formula	symmetry	system	functional	result
hexagonal V2InN	P6_3/mmc	(10-12)-oriented surface	DFT (PBEsol)	surface energy σ 1.68 J/m²
cubic Cu4ZrTe4	P-43m	-	r2SCAN+rVV10	V/N 24.5 Å³/atom
hexagonal LiYGe	P-62m	-	DFT (r2SCAN)	net magnetic moment μ 0.00 μ_B/atom
trigonal ZrSeS	P3m1	(0001)-oriented surface	r2SCAN+rVV10	χ (semilocal DFT) 5.26 eV; ionisation potential from a semi-local functional 6.21 eV